Simulation summary

BeGeAs2 (I-42d) by derived from HSE06, and from the study of doping limits (r2SCAN, against HSE06's band edges) → width of the Fermi-level window between the doping limits 1.62 eV
NaZn2GaTe4 (I-42m) by derived from HSE06, and from the study of doping limits (r2SCAN, against HSE06's band edges) → width of the Fermi-level window between the doping limits 0.33 eV
InSbTe3 (R3m) by derived from HSE06, and from the study of doping limits (r2SCAN+rVV10, against HSE06's band edges) → width of the Fermi-level window between the doping limits 0.72 eV
silver cadmium aluminum telluride AgCd2AlTe4 (I-42m) by derived from HSE06, and from the study of doping limits (r2SCAN+rVV10, against HSE06's band edges) → width of the Fermi-level window between the doping limits 0.78 eV